Compound; Case; Functional; Remark; Result
gaseous RhCp(CO)(OH2); name: aqua(carbonyl)(cyclopentadienyl)rhodium; B2GP-PLYP-D3(BJ)//ωB97X-D3(BJ); not checked against measurements; "ionisation energy (vertical) 6.64 eV; adiabatic ionisation potential (AIP) 6.39 eV; EA_vert 0.09 eV; electron affinity (adiabatic, anion in loosely held pieces) 1.30 eV"
gaseous Ga(MeCp)Me2; name: dimethyl(methylcyclopentadienyl)gallium; r²SCAN-D4//ωB97X-D3(BJ); not checked against measurements; "ionisation energy (vertical) 7.82 eV; adiabatic ionisation potential (AIP) 7.27 eV; adiabatic EA 0.25 eV; vertical detachment energy of the anion 1.24 eV"
gaseous NClBr2; name: dibromochloroamine; B2GP-PLYP-D3(BJ)//ωB97X-D3(BJ); -; ionisation energy (vertical) 9.88 eV
gaseous MoOCl3; name: trichlorooxomolybdenum; B2GP-PLYP-D3(BJ)//ωB97X-D3(BJ); not checked against measurements; "ionisation energy (vertical) 8.61 eV; adiabatic ionisation potential (AIP) 8.40 eV; EA_vert 2.34 eV; adiabatic EA 2.90 eV; vertical detachment energy of the anion 3.23 eV"
gaseous AsMe2(NCO); name: (isocyanato)dimethylarsine; B2GP-PLYP-D3(BJ)//ωB97X-D3(BJ); not checked against measurements; "ionisation energy (vertical) 9.12 eV; adiabatic ionisation potential (AIP) 8.57 eV; electron affinity (adiabatic, anion in loosely held pieces) 0.37 eV; VDE of the anion (dissociated into weakly bound fragments) 2.85 eV"
gaseous Si(O)H; name: hydridooxosilicon; ωB97M-V//ωB97X-D3(BJ); not checked against measurements; "ionisation energy (vertical) 9.74 eV; IE_ad (rearranged cation structure) 6.01 eV; EA_vert 1.78 eV; adiabatic EA 2.03 eV; vertical detachment energy of the anion 2.14 eV"
gaseous Mo(NtBu)(NMe2); name: (tert-butylimido)(dimethylamido)molybdenum; PBE0-D3(BJ)//ωB97X-D3(BJ); "not checked against measurements; an electronic state is unsure"; ionisation energy (vertical) 6.89 eV
gaseous GaHMe; name: hydrido(methyl)gallium; ωB97M-V//ωB97X-D3(BJ); not checked against measurements; "ionisation energy (vertical) 7.42 eV; adiabatic ionisation potential (AIP) 6.38 eV; EA_vert 0.58 eV; adiabatic EA 1.03 eV; vertical detachment energy of the anion 1.35 eV"
gaseous NSi2H6; name: disilylaminyl radical; CCSD(T)//ωB97X-D3(BJ); not checked against measurements; "ionisation energy (vertical) 9.90 eV; IE_ad (rearranged cation structure) 5.76 eV; EA_vert 2.53 eV; vertical detachment energy of the anion 3.53 eV"
gaseous OtBu; name: tert-butoxyl radical; r²SCAN-D4//ωB97X-D3(BJ); not checked against measurements; "ionisation energy (vertical) 9.47 eV; IE_ad (rearranged cation structure) 5.93 eV; EA_vert 1.46 eV; vertical detachment energy of the anion 1.84 eV"
gaseous SnMe(OH)3; name: trihydroxo(methyl)tin; B2GP-PLYP-D3(BJ)//ωB97X-D3(BJ); not checked against measurements; "ionisation energy (vertical) 10.71 eV; adiabatic ionisation potential (AIP) 9.94 eV; adiabatic EA 0.42 eV; vertical detachment energy of the anion 1.98 eV"
gaseous GaMe2(OH); name: hydroxodimethylgallium; PBE0-D3(BJ)//ωB97X-D3(BJ); not checked against measurements; "ionisation energy (vertical) 9.76 eV; adiabatic ionisation potential (AIP) 9.02 eV"
gaseous BH2(SiH3); name: (silyl)borane; CCSD(T)//ωB97X-D3(BJ); not checked against measurements; "ionisation energy (vertical) 10.95 eV; adiabatic ionisation potential (AIP) 9.63 eV; EA_vert 0.53 eV; adiabatic EA 0.79 eV; vertical detachment energy of the anion 0.90 eV"
gaseous CoCl(CO)2; name: dicarbonylchlorocobalt; B2GP-PLYP-D3(BJ)//ωB97X-D3(BJ); not checked against measurements; "ionisation energy (vertical) 9.44 eV; adiabatic ionisation potential (AIP) 8.99 eV; EA_vert 0.80 eV; adiabatic EA 1.46 eV; vertical detachment energy of the anion 1.63 eV"
gaseous OsOCl2; name: dichlorooxoosmium; CCSD(T)//ωB97X-D3(BJ); not checked against measurements; "ionisation energy (vertical) 9.25 eV; adiabatic ionisation potential (AIP) 9.19 eV; EA_vert 1.97 eV; adiabatic EA 2.36 eV; vertical detachment energy of the anion 2.52 eV"
gaseous CuCp; name: (cyclopentadienyl)copper; ωB97M-V//ωB97X-D3(BJ); not checked against measurements; "ionisation energy (vertical) 7.67 eV; adiabatic ionisation potential (AIP) 7.52 eV; EA_vert 0.58 eV"
gaseous AlCl2(NC4H8); name: dichloro(pyrrolidino)aluminium; B2GP-PLYP-D3(BJ)//ωB97X-D3(BJ); -; ionisation energy (vertical) 8.77 eV
gaseous AlFBr; name: bromofluoroaluminium; r²SCAN-D4//ωB97X-D3(BJ); not checked against measurements; "ionisation energy (vertical) 9.04 eV; EA_vert 1.62 eV; adiabatic EA 2.06 eV; vertical detachment energy of the anion 2.52 eV"
gaseous CF3C≡CH; name: 3,3,3-trifluoropropyne; ωB97M-V//ωB97X-D3(BJ); -; "ionisation energy (vertical) 11.98 eV; adiabatic ionisation potential (AIP) 11.65 eV"
gaseous Nb(NEt2); name: (diethylamido)niobium; CCSD(T)//ωB97X-D3(BJ); not checked against measurements; "ionisation energy (vertical) 6.08 eV; IE_ad (rearranged cation structure) 5.67 eV; EA_vert 0.60 eV; adiabatic EA 0.71 eV; vertical detachment energy of the anion 0.72 eV"
gaseous ZrCp(NH2); name: amido(cyclopentadienyl)zirconium; PBE0-D3(BJ)//ωB97X-D3(BJ); not checked against measurements; "ionisation energy (vertical) 5.76 eV; adiabatic ionisation potential (AIP) 5.71 eV; EA_vert 0.30 eV"
gaseous GeCl(NMe2); name: chloro(dimethylamido)germanium; CCSD(T)//ωB97X-D3(BJ); not checked against measurements; "ionisation energy (vertical) 9.11 eV; adiabatic ionisation potential (AIP) 8.52 eV; EA_vert 0.12 eV; adiabatic EA 0.53 eV; vertical detachment energy of the anion 1.39 eV"
gaseous ZnMeCl; name: chloro(methyl)zinc; CCSD(T)//ωB97X-D3(BJ); -; ionisation energy (vertical) 10.99 eV
gaseous Fe(CO)3; name: tricarbonyliron; r²SCAN-D4//ωB97X-D3(BJ); not checked against measurements; ionisation energy (vertical) 8.07 eV
gaseous Cu(NHMe); name: (methylamido)copper; r²SCAN-D4//ωB97X-D3(BJ); not checked against measurements; "ionisation energy (vertical) 7.51 eV; adiabatic ionisation potential (AIP) 7.19 eV; EA_vert 0.83 eV; adiabatic EA 0.86 eV; vertical detachment energy of the anion 0.95 eV"
gaseous Ru(CO)3(PF3); name: tricarbonyl(trifluorophosphine)ruthenium; ωB97M-V//ωB97X-D3(BJ); not checked against measurements; "ionisation energy (vertical) 8.29 eV; adiabatic ionisation potential (AIP) 7.25 eV; EA_vert 1.51 eV; adiabatic EA 1.99 eV; vertical detachment energy of the anion 2.61 eV"
gaseous C2H5Cl; name: chloroethane; ωB97M-V//ωB97X-D3(BJ); -; "ionisation energy (vertical) 11.00 eV; adiabatic ionisation potential (AIP) 10.81 eV"
gaseous ZnMe2; name: dimethylzinc; ωB97M-V//ωB97X-D3(BJ); -; ionisation energy (vertical) 9.50 eV
gaseous CF3; name: trifluoromethyl radical; PBE0-D3(BJ)//ωB97X-D3(BJ); not checked against measurements; "ionisation energy (vertical) 11.20 eV; EA_vert 0.34 eV; vertical detachment energy of the anion 2.81 eV"
gaseous NiO; name: nickel monoxide; ωB97M-V//ωB97X-D3(BJ); "not checked against measurements; the double hybrid and the other functionals disagree"; ionisation energy (vertical) 9.09 eV
gaseous GeMe3(acac); name: (acetylacetonato)trimethylgermane; B2GP-PLYP-D3(BJ)//ωB97X-D3(BJ); not checked against measurements; "ionisation energy (vertical) 8.52 eV; AIE (cation is a loosely bound fragment complex) 7.43 eV"
gaseous IrCl2; name: iridium dichloride; PBE0-D3(BJ)//ωB97X-D3(BJ); not checked against measurements; "ionisation energy (vertical) 9.80 eV; adiabatic ionisation potential (AIP) 9.77 eV; EA_vert 2.83 eV; adiabatic EA 2.94 eV; vertical detachment energy of the anion 3.08 eV"